| Formula | Space group | Case | experimental value | Functional | Result |
|---|---|---|---|---|---|
| yttrium oxide | No. 191 | initialized in the P-62m phase | Y2O3 (bcc, Ia-3): density = 5.03 g/cm³ | PBEsol | ρ_calc 4.129 g/cm^3; mean nearest-neighbour distance 2.275 Å; lattice parameter a 5.889 Å; lattice parameter c 3.024 Å; shortest interatomic distance involving Y 2.275 Å |
| Zr2Ti3N5 | No. 166 | uniaxial strain ∥ [1-100]: -2% | - | PET-OMat-S (machine-learned potential) | V/N 10.5 Å3/atom |